amorphous phase of InGaZnO$_{4}$ (270 K/ps quench), Zn atom (bonded to 4 O; 3.90 Å from the defect) at an O vacancy (charge 0; the missing O was bonded to 1 In, 1 Ga and 2 Zn; nearest metals Ga at 1.5 Å, In at 1.9 Å, Zn at 2.2 Å, Zn at 2.5 Å and In at 3.5 Å) by r²SCAN (remark: not checked against measurements; a learned potential made the glass; with the core hole its sign may differ) → initial-state Zn 1s core-level binding energy shift relative to the Zn average in the defect-free film 0.15 eV, initial-state contribution to the Zn 1s binding energy shift, referenced to the same atom with no defect present 0.13 eV